Simulation summary

Task: estimate the HSE06 result for Si2Te3S (space group C2) (remark: doubtful: it includes the strain energy of another functional's geometry).
Answer: mixing enthalpy with respect to I-42d SiS2 and I-42d SiTe2 25.89 meV atom⁻¹

Q: What does LDA give for SiTeS (space group I212121) (remark: doubtful: it includes the strain energy of another functional's geometry)?
A: The mixing enthalpy with respect to I-42d SiS2 and I-42d SiTe2 is 33.96 meV atom⁻¹.